DFT results

Calculations on the (001) surface of AuInSn (C2/m, #12) (5.8 Å thick film) with PET-OMAD-S (machine-learned potential) yield an E$_{surf}$ of 0.39 J/m^2. With GGA-PBE, we obtain for the (010) surface of Ta$_{2}$GeTe (Imm2, #44) (3.6 Å thick film) (remark: doubtful: it includes the strain energy of another functional's geometry) an E$_{surf}$ of 1.45 J/m^2. With rev-vdW-DF2, we obtain for the (100) surface of C54 TiGe2 (Fddd) (6.2 Å film) (remark: doubtful: it includes the strain energy of another functional's geometry) an E$_{surf}$ of 1.78 J/m^2. With CHGNet 0.3.0 (machine-learned potential), we obtain for the (100) surface of manganese phosphide (MnP) (Pnma, #62) (5.1 Å thick film) an E$_{surf}$ of 1.36 J/m^2. Calculations on the (11-20) surface of TiCrC2 (R-3m) (7.3 Å film) with DFT-LDA (remark: doubtful: it includes the strain energy of another functional's geometry) yield an E$_{surf}$ of 3.37 J/m^2. Calculations on the (010) surface of ordered NbW$_{0.5}$Mo$_{0.5}$ (Cmmm, #65) (4.5 Å thick film) with PET-MAD-S 1.6 (machine-learned potential) yield an E$_{surf}$ of 2.66 J/m^2. Calculations on the (001) surface of rock-salt CsCl (Fm-3m) (3.4 Å film) with GGA-PBE (remark: doubtful: it includes the strain energy of another functional's geometry) yield an E$_{surf}$ of 0.09 J/m^2. Calculations on the (110) surface of B2 YIr (Pm-3m) (14.3 Å film) with r²SCAN yield an E$_{surf}$ of 1.62 J/m^2. Calculations on the (11$\bar{2}$0) surface of RuIr (R$\bar{3}$m, #166) (9.5 Å thick film) with revPBE (remark: doubtful: it includes the strain energy of another functional's geometry) yield an E$_{surf}$ of 2.76 J/m^2. Calculations on the (010) surface of ordered In$_{0.5}$Ga$_{0.5}$N (Pmc2$_{1}$, #26) (5.9 Å thick film) with MACE-MPA-0 (machine-learned potential) yield an E$_{surf}$ of 1.24 J/m^2. Calculations on the (110) surface of L10 NiPt (P4/mmm, #123) (5.7 Å thick film) with EAM (force field) yield an E$_{surf}$ of 2.48 J/m^2. Calculations on the (11$\bar{2}$0) surface of ferroelectric LN (7.7 Å thick film) with DFT-LDA (remark: doubtful: it includes the strain energy of another functional's geometry) yield an E$_{surf}$ of 1.56 J/m^2. Calculations on the (11$\bar{2}$0) surface of ordered ZnS$_{0.25}$Se$_{0.75}$ (R3m, #160) (3.9 Å thick film) with GGA-PBEsol yield an E$_{surf}$ of 0.35 J/m^2. Calculations on the (10-10) surface of Cu2InAlO4 (P-3m1) (10.6 Å film) with r²SCAN yield an E$_{surf}$ of 0.59 J/m^2. With PET-OMat-S (machine-learned potential), we obtain for the (100) surface of Mn2AlB2 MAB phase (Cmmm) (8.6 Å film) an E$_{surf}$ of 3.01 J/m^2. With PET-OMat-S (machine-learned potential), we obtain for the (11$\bar{2}$0) surface of alpha-lithium metaaluminate (R$\bar{3}$m, #166) (8.4 Å thick film) an E$_{surf}$ of 1.97 J/m^2. Calculations on the (10-10) surface of wurtzite InN (P63mc) (9.2 Å film) with SevenNet-0 (machine-learned potential) yield an E$_{surf}$ of 1.11 J/m^2. With PET-OMat-S (machine-learned potential), we obtain for the (010) surface of TiNbGe$_{2}$ (Cmmm, #65) (7.0 Å thick film) an E$_{surf}$ of 0.91 J/m^2. With GGA-PBE, we obtain for the (001) surface of Y2HfO5 (Cmcm) (5.4 Å film) an E$_{surf}$ of 1.30 J/m^2. Calculations on the (10$\bar{1}$1) surface of tantalum hemicarbide (Ta$_{2}$C) (R$\bar{3}$m, #166) (13.2 Å thick film) with r²SCAN+SOC (remark: doubtful: it includes the strain energy of another functional's geometry) yield an E$_{surf}$ of 2.62 J/m^2. Calculations on the (100) surface of TiNiGeSi (Pmn21) (5.8 Å film) with GGA-PBEsol yield an E$_{surf}$ of 1.43 J/m^2. With GGA-PBE, we obtain for the (110) surface of HfTi3 (Pmmm) (4.9 Å film) an E$_{surf}$ of 1.64 J/m^2. With DFT-LDA, we obtain for the (100) surface of rutile (titania) (9.2 Å thick film) an E$_{surf}$ of 1.17 J/m^2. Measurements on TiO2 (rutile, P42/mnm) find a mean surface energy of 2.2 J/m² (calorimetry). With GGA-PBEsol, we obtain for the (11-20) surface of AgAlTe2 (P3m1) (4.4 Å film) an E$_{surf}$ of 0.18 J/m^2.